First-principles data

According to r²SCAN, H interstitial (H_i) near the interface, m-ZrO$_2$(001) on a-SiO$_2$ (depth of 0.9 Å in amorphous SiO$_2$ from interface 1, 1 O neighbor(s) in charge state +1, 1 Si neighbor(s) in charge state -1) (remark: one site in one model; shallow levels aren't counted; includes a wider rearrangement of the stack; its depth differs with its charge) has a stable charge state with the Fermi level at the VBM of monoclinic ZrO$_2$ of 1 e and a stable charge state at E$_F$ = E$_{CBM}$ of monoclinic ZrO$_2$ of -1 e.